First-principles data

Formula	Symmetry	System	Theory	Remark	p-orbital spin population in the atom's PAW sphere [electrons]
monoclinic HfO2	P21/c	Al on Hf's site next to Al on Hf's site, charge -1, spin 1/2, about C1 symmetry, nucleus: O with 1 Al at 1.95 Å and 2 Hf at 2.01 to 2.03 Å, 2.54 Å from the atom with the most spin	HSE06	this charge is never the stable one	0.029
sapphire (Al2O3)	-	hafnium dopant on an aluminum site complexed with a vacancy on the aluminum sublattice (Hf_Al–V_Al), charge +2, spin 2, about C1 symmetry, nucleus: O with 3 Al at 1.88 to 1.97 Å, with the most spin	HSE06	the ground state is unsure	0.666